Simulation summary

tetragonal KGaS$_{2}$ (potassium thiogallate) in No. 122
functional: DFT-r2SCAN
magnetic moment: 0.0 μB per atom

TlNbO3 in R3m
functional: DFT-r2SCAN
magnetic moment: 0.0 μB per atom

orthorhombic CsRbSc$_{4}$Hf$_{6}$N$_{12}$ in No. 51
functional: DFT-r2SCAN
magnetic moment: 0.0 μB per atom

trigonal Rh$_{5}$Ge$_{3}$ in No. 164
functional: DFT-r2SCAN
magnetic moment: 0.0 μB per atom

orthorhombic AuHf$_{23}$O$_{48}$ in No. 44
functional: DFT-r2SCAN
magnetic moment: 0.0 μB per atom

In4Bi3Te in P4mm
functional: r2SCAN+rVV10
magnetic moment: 0.0 μB per atom

rhombohedral CeThO$_{4}$ in No. 166
functional: DFT-PBEsol
magnetic moment: 0.0 μB per atom

cubic FeNiSb$_{6}$ in No. 201
functional: DFT-r2SCAN
magnetic moment: 0.0 μB per atom

trigonal MgZnS$_{2}$ in No. 156
functional: DFT-HSE06
magnetic moment: 0.0 μB per atom

Zr2NbTe3 in P-62m
functional: r2SCAN+rVV10
magnetic moment: 0.0 μB per atom

orthorhombic Rb$_{2}$LuHfO$_{3}$N in No. 62
functional: r2SCAN+rVV10
magnetic moment: 0.0 μB per atom

trigonal CsZr$_{6}$B$_{3}$Te$_{6}$ in No. 162
functional: r2SCAN+rVV10
magnetic moment: 0.0 μB per atom

LuAl26B54 in P6/mmm
functional: DFT-r2SCAN
magnetic moment: 0.0 μB per atom

monoclinic Na$_{6}$HfSn$_{2}$S$_{9}$ in No. 12
functional: r2SCAN+rVV10
magnetic moment: 0.0 μB per atom

monoclinic NaAgMgSiO$_{4}$ in No. 7
functional: r2SCAN+rVV10
magnetic moment: 0.0 μB per atom

cubic Ba$_{9}$Ir$_{2}$ in No. 204
functional: r2SCAN+rVV10
remark: the magnetic order is undecided
magnetic moment: 0.1 μB per atom

Ru4TeSe7 in R3
functional: r2SCAN+rVV10
magnetic moment: 0.0 μB per atom

orthorhombic La$_{2}$SeS$_{2}$ in No. 62
functional: DFT-r2SCAN
magnetic moment: 0.0 μB per atom

monoclinic TlNb$_{3}$O$_{8}$ in No. 12
functional: r2SCAN+rVV10
magnetic moment: 0.0 μB per atom

Bi16Ti14RuWO56 in C2
functional: DFT-r2SCAN
magnetic moment: 0.0 μB per atom

orthorhombic LiCuAl$_{2}$S$_{4}$ in No. 36
functional: DFT-r2SCAN
magnetic moment: 0.0 μB per atom

TlRaBiTeO6 in F-43m
functional: r2SCAN+rVV10
magnetic moment: 0.0 μB per atom

cubic BiBO$_{3}$ (bismuth orthoborate) in No. 198
functional: DFT-r2SCAN
magnetic moment: 0.0 μB per atom

trigonal TiGeSb$_{6}$Te$_{12}$ in No. 156
functional: r2SCAN+rVV10
magnetic moment: 0.0 μB per atom

tetragonal Sr$_{4}$Bi$_{2}$Te in No. 122
functional: r2SCANh
magnetic moment: 0.0 μB per atom

tetragonal FeCoNi$_{2}$ in No. 123
functional: DFT-r2SCAN
magnetic moment: 1.5 μB per atom

tetragonal AlVW$_{2}$O$_{10}$ in No. 81
functional: DFT-r2SCAN
magnetic moment: 0.0 μB per atom

Bi2Pd5Te6Br2 in P-3m1
functional: r2SCAN+rVV10
magnetic moment: 0.0 μB per atom

Zr2ON2 in Ibca
functional: DFT-HSE06
magnetic moment: 0.0 μB per atom

tetragonal Pt$_{2}$ZnGa in No. 139
functional: DFT-r2SCAN
magnetic moment: 0.0 μB per atom

hexagonal Hf$_{2}$WC$_{3}$ in No. 194
functional: DFT-r2SCAN
magnetic moment: 0.0 μB per atom

orthorhombic CdZn$_{2}$BeTe$_{4}$ in No. 31
functional: r2SCAN+rVV10
magnetic moment: 0.0 μB per atom